First-principles data

HSE gives hexagonal palladium nickel phosphide (PdNiP) (P-62m) a density of states within about 0.4 eV of the Fermi level of 0.333 states/eV per atom.
r²SCAN+D3(BJ) predicts that monoclinic indium selenide (InSe) (C2/m) has a highest zone-centre vibration of the computed cell of 229.4 cm⁻¹.
HSE gives rhombohedral ordered NaSn0.5Ge0.5Cl3 (R3) an elastic constant C13 of 2.25 GPa, an elastic constant C33 of 7.84 GPa, an elastic constant C44 of 3.75 GPa, a Poisson's ratio (Hill average) of 0.232, a longitudinal speed of sound in a polycrystal of 2.083 km/s and a transverse speed of sound in a polycrystal of 1.231 km/s.
r²SCAN predicts that wurtzite ZnO (P6_3mc) (uniaxial strain ∥ [1-100]: -0.5%) has a lattice constant a of 3.225 Å, a lattice constant c of 5.218 Å, a density of 5.729 g/cm³, a mean distance to the nearest neighbour of 1.969 Å, a shortest distance from Zn to its first shell of neighbours of 1.969 Å and a longest distance from Zn to its first shell of neighbours of 1.977 Å. Measurements on unstrained ZnO (P63mc) find a density of 5.61 g/cm³ (bulk). Measurements on unstrained ZnO (wurtzite, P63mc) find a = 3.25, c = 5.213 Å (298 K).
SevenNet-0 (machine-learned potential) gives tetragonal Ba2V2Se2OF2 (I4/mmm) (+1.5% strain along [100], no Poisson relaxation) (remark: not the ground state) an energy relative to the unstrained cell of 1.144 meV/atom and a uniaxial stress, positive in tension of 1.188 GPa.
r²SCAN gives CoAuBi3 (P21/m) a lattice constant a of 7.769 Å, a lattice constant b of 4.045 Å, a lattice constant c of 7.979 Å, a density of 11.83 g/cm³, a mean distance to the nearest neighbour of 2.730 Å and a β of the conventional cell of 98.70 °.
HSE gives trigonal Si5C (P3m1) (+0.8% (0001) biaxial strain) a computed band gap of 0.0 eV.
PET-MAD-S 1.6 (machine-learned potential) predicts that rhombohedral Sr2AgO2Cl (R-3m) (remark: without LO-TO splitting) has a top optical phonon of 541 cm-1.